optB88-vdW run on InSbTe3 (No. 160), shear strain of +4.5% between the [1-100] and [0001] directions finished: lowest optical phonon frequency at Γ (imaginary shown as negative) = 26.10 1/cm